Simulation summary

Hf$_3$PbSe$_8$ (Cmmm, no. 65) by DFT (r2SCAN) (remark: doubtful: it includes the strain energy of another functional's geometry) -> E$_f$ -1.07 eV/atom
MnCo$_2$Fe (P4mm, no. 99) by DFT (r2SCAN) (remark: doubtful: it includes the strain energy of another functional's geometry) -> E$_f$ 0.10 eV/atom
ErKH$_2$ (P$\bar{3}$m1, no. 164) by MACE-MPA-0 (machine-learned potential) -> E$_f$ -0.20 eV/atom
Cd$_5$S$_2$SeTe$_2$ (I$\bar{4}$m2, no. 119) by DFT-LDA -> E$_f$ -0.47 eV/atom
HfSnTe₄ (P3m1, No. 156) by DFT (PBE) (remark: doubtful: it includes the strain energy of another functional's geometry) -> E$_f$ -0.44 eV/atom
Pb$_5$SSe$_2$Te$_2$ (Imm2, no. 44) by DFT (PBEsol) -> E$_f$ -0.45 eV/atom
inverse perovskite SnSr$_3$O by DFT (PBEsol) -> E$_f$ -1.58 eV/atom
ScIn$_3$O$_6$ (R$\bar{3}$, no. 148), R$\bar{3}$ ordered phase, 12% dissimilar pairs by DFT-LDA (remark: doubtful: it includes the strain energy of another functional's geometry) -> E$_f$ -2.42 eV/atom
ZrSi5N8 (I-4) by DFT-LDA (remark: doubtful: it includes the strain energy of another functional's geometry) -> E$_f$ -1.49 eV/atom
TiSiC2 (P3m1) by DFT (r2SCAN) -> E$_f$ -0.24 eV/atom
Ni$_2$La$_2$Mg (P4/mbm, no. 127) by DFT (PBE) -> E$_f$ -0.32 eV/atom
TiZrS$_4$ (P3m1, no. 156) by DFT (PBE) (remark: doubtful: it includes the strain energy of another functional's geometry) -> E$_f$ -1.43 eV/atom
SnCu$_2$O$_4$ (Fd$\bar{3}$m, no. 227) by DFT (PBE) (remark: doubtful: it includes the strain energy of another functional's geometry) -> E$_f$ -0.83 eV/atom
W2CSi (R-3m) by revPBE -> E$_f$ 0.11 eV/atom
WTaTe$_4$, 2D sheet by MACE-MPA-0 (machine-learned potential) -> E$_f$ -0.22 eV/atom
Ru$_6$GeAs (R$\bar{3}$m, no. 166) by PET-OMat-S (machine-learned potential) -> E$_f$ 0.19 eV/atom
Ti$_2$HfN$_3$ (P2$_1$/m, no. 11) by PBE+SOC -> E$_f$ -1.67 eV/atom
Al$_5$CuIr (Cm, no. 8) by SevenNet-l3i5 (machine-learned potential) -> E$_f$ -0.42 eV/atom
Hg$_2$Mg$_2$SeTe$_3$ (Fmm2, no. 42) by DFT (PBEsol) -> E$_f$ -0.52 eV/atom
Cd$_3$SeTe$_2$ (P3m1, no. 156), P3m1 ordered phase, 17% dissimilar pairs by DFT (PBEsol) -> E$_f$ -0.43 eV/atom
Hf2TiNbN4 (Pmmm) by revTPSS (remark: doubtful: it includes the strain energy of another functional's geometry) -> E$_f$ -1.65 eV/atom
cadmium fluoride, 2D sheet by DFT (PBE) -> E$_f$ -2.09 eV/atom
ScHfN2F (P-6m2) by PET-MAD-S 1.6 (machine-learned potential) -> E$_f$ -1.92 eV/atom
Hf$_2$Ba$_2$P$_3$Cl$_3$ (P$\bar{6}$m2, no. 187) by DFT (PBEsol) -> E$_f$ -1.41 eV/atom
SrTiRu2Si2 (P4mm) by MACE-MPA-0 (machine-learned potential) -> E$_f$ -0.49 eV/atom
Al$_3$B$_4$N$_7$ (Cm, no. 8) by r²SCAN+rVV10 -> E$_f$ -1.05 eV/atom
VMo$_3$S$_5$Se$_3$ (P3m1, no. 156) by optB86b-vdW (remark: doubtful: it includes the strain energy of another functional's geometry) -> E$_f$ -0.91 eV/atom
NbAlScLiO$_6$ (Pm, no. 6) by DFT (r2SCAN) (remark: doubtful: it includes the strain energy of another functional's geometry) -> E$_f$ -3.05 eV/atom
SnAlZn$_6$ (R$\bar{3}$m, no. 166) by PET-OMAD-S (machine-learned potential) -> E$_f$ 0.11 eV/atom
In2GaP2As (Imm2) by DFT (PBE) -> E$_f$ -0.29 eV/atom
RbAu4Ga6 (P-6m2) by DFT (PBEsol) -> E$_f$ -0.26 eV/atom
CdCuC$_2$O$_6$ (R$\bar{3}$, no. 148) by DFT (PBE) -> E$_f$ -1.18 eV/atom